Computed values

- TiCrC2 (titanium chromium carbide) in R-3m: DFT-PBEsol mean density of states in a window of roughly ±0.2 eV centred on EF 0.479 states/eV per atom, mean Fermi velocity ⟨vF⟩ 2.878 10⁵ m/s
- Ni-Ga-Al compound Ni9GaAl2 in P4/mmm: DFT (LDA) (remark: doubtful) mean density of states in a window of roughly ±0.4 eV centred on EF 0.897 states/eV per atom, near-EF spin polarization -11.57 %
- ordered Ge0.25Si0.75O2 in C2, (001)-plane biaxial strain: -2.4%: DFT-r2SCAN V/N 13.7 Å³ per atom
- HfMoN2 (hafnium molybdenum nitride) in P-6m2, (0001)-plane biaxial strain: -0.75%: DFT-PBEsol cell parameter a 2.955 angstrom, lattice parameter c 5.552 angstrom, crystallographic density Dx 11.96 g/cm^3, mean NN distance 2.174 angstrom, minimum distance from Hf to its nearest neighbors 2.254 angstrom, first-shell Hf bond distance (max.) 2.254 angstrom
- Ga3PBiSb in Imm2: PBE+D3(BJ) (remark: doubtful) mean density of states in a window of roughly ±0.2 eV centred on EF 0.047 states/eV per atom
- Nb-Ni-Ga compound NbNi9Ga2 in P4/mmm, under biaxial strain of +2% in the (001) plane, other dimensions fixed: PW91 (remark: doubtful: the average over energy may be far from the value at the Fermi level itself, and can even change the other way) mean density of states in a window of roughly ±0.4 eV centred on EF 0.574 states/eV per atom
- ZrWAlC (zirconium tungsten aluminum carbide) in P3m1, ordered P3m1 structure with 33% unlike-atom pairs: SevenNet-l3i5 (machine-learned potential) Hill shear modulus 55.90 GPa, Hill Young's modulus EH 147.3 GPa, ω_max(Γ) of the simulation cell 587.6 1/cm, energy relative to the P-6m2 ordering 13.87 meV atom⁻¹, VRH Poisson's ratio 0.317, polycrystalline longitudinal sound velocity 4.926 km s⁻¹
- A15 Zr3Au in Pm-3n: revPBE mean density of states in a window of roughly ±0.2 eV centred on EF 1.040 states/eV per atom